* L12 Ni3Ge: PBEsol (remark: doubtful: the average over energy may be far from the value at the Fermi level itself, and can even change the other way) density of states within about 0.4 eV of the Fermi energy 0.677 states/eV per atom
* Ca3Cu2O4Br2 [I4/mmm], neutral Ca vacancy (8-fold site), 33-atom cell: rVV10 density of states within about 0.4 eV of the Fermi energy 0.274 states/eV per atom